[HSE06 + spin-orbit coupling] GeIr2Se5 [P2/m], hole transport: Seebeck coefficient at 300 K (doping 1e+18 per cm³) = 635 μV/K, Seebeck coefficient at 300 K (doping 1e+19 per cm³) = 438 μV/K, Seebeck coefficient at 300 K (doping 1e+20 per cm³) = 250 μV/K, Seebeck coefficient at 300 K (doping 1e+21 per cm³) = 85 μV/K
[r2SCAN + spin-orbit coupling] ordered Ge0.25Si0.75O2 [P3_221], n-type conduction: Seebeck coefficient at 300 K (doping 1e+18 per cm³) = -415 μV/K, Seebeck coefficient at 300 K (doping 1e+19 per cm³) = -224 μV/K, Seebeck coefficient at 300 K (doping 1e+20 per cm³) = -74 μV/K
[HSE06 + spin-orbit coupling] SnTaNbO6 [Cm], n-type conduction: Seebeck coefficient at 300 K (doping 1e+18 per cm³) = -550 μV/K, Seebeck coefficient at 300 K (doping 1e+19 per cm³) = -354 μV/K, Seebeck coefficient at 300 K (doping 1e+20 per cm³) = -170 μV/K, Seebeck coefficient at 300 K (doping 1e+21 per cm³) = -53 μV/K
[HSE06 + spin-orbit coupling] high-temperature monoclinic bismuth phosphate, hole transport: Seebeck coefficient at 300 K (doping 1e+18 per cm³) = 552 μV/K, Seebeck coefficient at 300 K (doping 1e+19 per cm³) = 355 μV/K, Seebeck coefficient at 300 K (doping 1e+20 per cm³) = 171 μV/K, Seebeck coefficient at 300 K (doping 1e+21 per cm³) = 56 μV/K
[r2SCAN + spin-orbit coupling] ScGaO3 [P63cm], electrons: Seebeck coefficient at 300 K (doping 1e+18 per cm³) = -389 μV/K, Seebeck coefficient at 300 K (doping 1e+19 per cm³) = -198 μV/K, Seebeck coefficient at 300 K (doping 1e+20 per cm³) = -62 μV/K
[HSE06 + spin-orbit coupling] Ca2Mg2CuP3 [P6_3/mmc], n-type conduction: Seebeck coefficient at 300 K (doping 1e+18 per cm³) = -493 μV/K, Seebeck coefficient at 300 K (doping 1e+19 per cm³) = -297 μV/K, Seebeck coefficient at 300 K (doping 1e+20 per cm³) = -121 μV/K, Seebeck coefficient at 300 K (doping 1e+21 per cm³) = -34 μV/K
[r2SCAN + spin-orbit coupling] Mg6ZrS8 [Fm-3m], hole transport: Seebeck coefficient at 300 K (doping 1e+18 per cm³) = 637 μV/K, Seebeck coefficient at 300 K (doping 1e+19 per cm³) = 440 μV/K, Seebeck coefficient at 300 K (doping 1e+20 per cm³) = 248 μV/K, Seebeck coefficient at 300 K (doping 1e+21 per cm³) = 95 μV/K
[HSE06 + spin-orbit coupling] LiAlP2S6 [C2/c], hole transport: Seebeck coefficient at 300 K (doping 1e+18 per cm³) = 650 μV/K, Seebeck coefficient at 300 K (doping 1e+19 per cm³) = 452 μV/K, Seebeck coefficient at 300 K (doping 1e+20 per cm³) = 257 μV/K, Seebeck coefficient at 300 K (doping 1e+21 per cm³) = 82 μV/K
[HSE06 + spin-orbit coupling] Zn2(HPO3)2·5H2O [P-1], n-type conduction: Seebeck coefficient at 300 K (doping 1e+18 per cm³) = -497 μV/K, Seebeck coefficient at 300 K (doping 1e+19 per cm³) = -301 μV/K, Seebeck coefficient at 300 K (doping 1e+20 per cm³) = -127 μV/K, Seebeck coefficient at 300 K (doping 1e+21 per cm³) = -31 μV/K
[r2SCAN + spin-orbit coupling] Ag2CdGeTe4 [I-4], hole transport (remark: The undoped crystal's own electrons and holes change the coefficient by 10 μV/K or more up to 10¹⁸ per cm³ at 300 K, up to 10¹⁹ at 600 K and up to 10²⁰ at 900 K, and the second set's often at heavier doping and lower temperature too. Those values, of which some even have their sign reversed, hang on the gap, and on giving electrons and holes the same relaxation time. r2SCAN usually makes a gap too narrow. HSE06 gives these bands a gap of 0.61 eV): Seebeck coefficient at 300 K (doping 1e+18 per cm³) = 414 μV/K, Seebeck coefficient at 300 K (doping 1e+19 per cm³) = 246 μV/K, Seebeck coefficient at 300 K (doping 1e+20 per cm³) = 102 μV/K, Seebeck coefficient at 300 K (doping 1e+21 per cm³) = 33 μV/K
[r2SCAN + spin-orbit coupling] yttrium oxycyanamide (Y2O2(CN2)) [P-3m1], hole transport: Seebeck coefficient at 300 K (doping 1e+18 per cm³) = 750 μV/K, Seebeck coefficient at 300 K (doping 1e+19 per cm³) = 552 μV/K, Seebeck coefficient at 300 K (doping 1e+20 per cm³) = 353 μV/K, Seebeck coefficient at 300 K (doping 1e+21 per cm³) = 155 μV/K
[HSE06 + spin-orbit coupling] aluminum titanate (Al2TiO5) [Cmc2_1], n-type conduction: Seebeck coefficient at 300 K (doping 1e+18 per cm³) = -736 μV/K, Seebeck coefficient at 300 K (doping 1e+19 per cm³) = -538 μV/K, Seebeck coefficient at 300 K (doping 1e+20 per cm³) = -340 μV/K, Seebeck coefficient at 300 K (doping 1e+21 per cm³) = -146 μV/K
[r2SCAN + spin-orbit coupling] ordered Hg0.75Cd0.25Se [Pmn2_1], n-type conduction (remark: The undoped crystal's own electrons and holes change the coefficient by 10 μV/K or more up to 10¹⁸ per cm³ at 300 K, up to 10¹⁸ at 600 K and up to 10¹⁹ at 900 K, and the second set's often at heavier doping and lower temperature too. Those values hang on the gap, and on giving electrons and holes the same relaxation time. r2SCAN can close a real gap. HSE06 gives these bands a gap of 0.21 eV): Seebeck coefficient at 300 K (doping 1e+18 per cm³) = -84 μV/K, Seebeck coefficient at 300 K (doping 1e+19 per cm³) = -45 μV/K
[r2SCAN + spin-orbit coupling] Sr4ZnRe2O12 [R-3m], electrons: Seebeck coefficient at 300 K (doping 1e+18 per cm³) = -734 μV/K, Seebeck coefficient at 300 K (doping 1e+19 per cm³) = -536 μV/K, Seebeck coefficient at 300 K (doping 1e+20 per cm³) = -338 μV/K, Seebeck coefficient at 300 K (doping 1e+21 per cm³) = -145 μV/K
[HSE06 + spin-orbit coupling] Ag2GaAlO4 [I-4], n-type conduction: Seebeck coefficient at 300 K (doping 1e+18 per cm³) = -352 μV/K, Seebeck coefficient at 300 K (doping 1e+19 per cm³) = -168 μV/K, Seebeck coefficient at 300 K (doping 1e+20 per cm³) = -47 μV/K
[HSE06 + spin-orbit coupling] silver cyanate (AgOCN) [P2_1/m], hole transport: Seebeck coefficient at 300 K (doping 1e+18 per cm³) = 641 μV/K, Seebeck coefficient at 300 K (doping 1e+19 per cm³) = 443 μV/K, Seebeck coefficient at 300 K (doping 1e+20 per cm³) = 249 μV/K, Seebeck coefficient at 300 K (doping 1e+21 per cm³) = 85 μV/K